According to LAK on r2SCAN geometries, an H atom (neighbours Zn at 1.64 Å (which has 3 O), Zn at 1.66 Å (3 O); nearest O at 2.47 and 2.57 Å) at an O vacancy holding one H (charge -1; as H on metal; the missing O was bonded to 2 Ga and 2 Zn; nearest metals Ga at 1.3 Å, Zn at 1.8 Å, Zn at 2.1 Å, Zn at 3.2 Å and Zn at 3.4 Å) in amorphous Ga-Zn-O with Ga:Zn = 1:1 (remark: such values missed their lab check, which had only other elements; a learned potential made the glass; metals trap two of the electrons, and in HSE06 such forms are almost never as stable as charge +1) has a C_Q(²H) of 0.074 MHz and a η (EFG) of 0.37. At the transition-state theory on RPBE with PBEsol's prefactor level, a single Cu adatom at a B-type step on Cu(111) with Ru in every other edge site (remark: the same calculation in r2SCAN+rVV10 missed its lab check on barriers; the added element's arrangement is assumed; only a scale, as the barrier is under 3 kT) shows a terrace site-to-site jump frequency per path at 25 °C of 2.9e+11 s⁻¹, a terrace site-to-site jump frequency per path at 100 °C of 4.2e+11 s⁻¹, a terrace site-to-site jump frequency per path at 250 °C of 6.4e+11 s⁻¹ and a terrace site-to-site jump frequency per path at 400 °C of 8.2e+11 s⁻¹. According to r2SCAN+rVV10, HCl-adsorbed a-InGaZnO₄ (6.0 HCl/nm², initially bare surface) (1.16 nm² cell) (remark: a rebuilt layer, which a real surface needn't reach; one patch of a glass that a learned potential made) has a shift of the vacuum level from the unmodified surface, relative to the potential deep in the slab of 0.30 eV. According to r2SCAN-D4//ωB97X-D3(BJ), dissociative ionization of gaseous MoO₂Cl(OH) into MoOCl(OH) + O⁺ + 2 e⁻ by electron impact (remark: not checked against measurements) has a thermochemical threshold Eth(0 K) of 20.29 eV. According to rev-vdW-DF2//r2SCAN+rVV10, tetrakis(dimethylamido)hafnium adsorbed on a full inhibitor layer of ethanol (bound by EtOH + OH* → C2H5O* + H2O; 5.6 per nm²) on Cu₂O(100) with 5.6 bridging OH/nm² (model of native copper oxide) (1.43 nm² cell) (remark: not checked against measurements) has a ΔE_ads for the molecularly adsorbed state (negative = stable) of -0.52 eV. According to r2SCAN+rVV10, O-deficient, Co-doped monoclinic Hf₀.₅Zr₀.₅O₂ (P21/c), 6.25% of cation sites holding Co and 3.12% of O sites empty for charge neutrality (stress-free, one quasi-random Hf15Zr15Co2O62 cell) has an average Bader charge of Co of 1.36 e, an average Bader charge of Hf of 2.72 e, an average Bader charge of Zr of 2.68 e and an average Bader charge of O of -1.35 e. According to r2SCAN+rVV10//rev-vdW-DF2, CH₂ adsorbed on the (100) face of CoSi terminated by both cobalt and silicon and already bearing 15.4 silicon adatoms per square nanometer (1.17 nm² cell) (remark: the same calculation in rev-vdW-DF2 missed its lab check on clean surfaces; the slab's lower magnetic state isn't used) has a formation energy (reference species: CH₄(g), H₂(g)) of 0.06 eV and an adsorption energy relative to that on the clean surface (positive = destabilized) of -0.83 eV. At the RPBE//r2SCAN+rVV10 level, the reaction N-H* + SiH2Cl2 → N-SiHCl2* + H2 (first ligand exchange) on β-Si₃N₄(0001) surface with 6.0 NH₂/nm² and 6.0 NH/nm² (1.50 nm² cell) (remark: r2SCAN+rVV10 missed its lab check on barriers; other bonds change too) shows an activation energy from the adsorbed state of 1.21 eV, a saddle-point energy relative to the reactant asymptote of 1.59 eV, an activation barrier for the reverse reaction, starting from the adsorbed products of 1.92 eV and an overall barrier for reaction and desorption, taken as the largest uphill energy difference from any earlier to any later state of 1.59 eV. According to r2SCAN (VASP), Y_Al at the ISF on the (111) plane in Al in Fm-3m, cubic (remark: this method missed its lab check) has a Δγ per 1% of sites (dilute random solution estimate) of -22.0 mJ/m². According to transition-state theory on optB88-vdW//r2SCAN+rVV10 (no better than guessing on published processes), the initial uptake of RuO4 after the inhibitor pivalic acid (100 Pa; a layer with a one-molecule gap in each cell wherever it stays) on bare TiN(100) vs. amorphous SiO₂ (4.1 OH nm⁻²) (precursor at 10 Pa) (remark: r2SCAN+rVV10 missed its lab check on sticking probabilities; first steps on ideal surfaces, not a film's selectivity; one patch of a glass that a learned potential made; the limits are for a further step that takes 1 s or no time; the slab has a lower form; this approach missed its lab check on selectivity; uptake on TiN(100) is rough) has a lower-bound log₁₀ uptake-rate ratio, TiN(100)/SiO₂, at 150 °C of 10.1 and an upper-bound log10 uptake-rate ratio TiN(100)/SiO₂ at 150 °C of 22.2. According to rev-vdW-DF2//r2SCAN+rVV10, H₂S on clean tetragonal SrTiO₃(001) with an outermost TiO₂ layer (coverage 0.83 per nm², intact) (remark: not checked against measurements; the real surface's reconstruction is left out) has an adsorption energy, negative when adsorption is favourable of -0.60 eV. At the HSE06 level, near-interface oxygen vacancy in a-La₂O₃/a-HfO₂ (3.5 Å into the amorphous La2O3 from interface 2, at a site bonded to 4 La) (remark: one site in one model) shows a total spin magnetisation in charge state 0 of 0.00 μ_B, a nearest La–La spacing across the vacancy for q = 0 of 3.95 Å and a largest atomic Hirshfeld spin population, on La, charge state 0 of 0.17 μ_B. At the r2SCAN+rVV10 level, a shorted capacitor of polar (Pca21) Hf0.5Zr0.5O2 (111) between Ru(0001) electrodes (6 cation planes thick, ordered alloy, hcp Ru strained to fit the film, abrupt single-domain model, polarization counted from cubic fluorite, with 1/2 O removed and 1/2 N added for each outermost cation at its top interface, polarized away from the top interface, at the interface that the polarization points away from) (remark: not checked against measurements) shows a largest outward offset of the film's O from its terminal cation layer of 0.77 Å. According to ωB97X-D3(BJ), gaseous TaMeCl4⁻ (doublet, anion of: tetrachloro(methyl)tantalum) has a largest ∠Cl–Ta–Cl of 179 deg. At the r2SCAN+rVV10 level, a freestanding SnO₂ thin film with (100) surfaces and 4 cation layers derived from the orthorhombic α-PbO₂-type structure (Pbcn) (indexed on a 4.7 × 5.7 × 5.2 Å cell, bare) (remark: the same calculation in HSE06 missed its lab check; the k-mesh can miss a band edge) shows an IE from the bulk valence band edge (two-face mean) of 8.95 eV. According to transition-state theory on r2SCAN+rVV10, the reaction Mo(NtBu)2(NMe2)2 → Mo(NtBu)2(NMe2)* + NMe2* (Mo(NtBu)2(NMe2)2 = bis(tert-butylimido)bis(dimethylamido)molybdenum) at a full inhibitor layer of butanal (bound by butanal → C4H7O* + ½ H2; 4.0 per nm²) on bare W(110) (1.48 nm² cell, gas at 10 Pa) (remark: not checked against measurements; a structure isn't fully relaxed; from a constrained structure, not a true saddle; the final products' energy is unknown; the inhibitors move aside, over an unknown barrier; with estimated vibrations) has a log10(r_net / s⁻¹) per site at 150 °C, competing reactions neglected of -53.0, a log10(r_net / s⁻¹) per site at 250 °C, competing reactions neglected of -44.1 and a log10(r_net / s⁻¹) per site at 350 °C, competing reactions neglected of -38.1.